Simulation summary

[DFT (r2SCAN)] intermetallic HfNi9Zn2 (P4/mmm): D(EF) with spin-orbit interaction = 0.60 per eV per atom, cohesive energy including spin-orbit coupling = 4.40 eV/atom